DFT results

AuNi5 (P4/mmm, no. 123) | PBEsol | formation energy per atom: 0.09 eV/atom
AlAgSeS (P3m1) | SevenNet-0 (machine-learned potential) | formation energy per atom: -0.60 eV/atom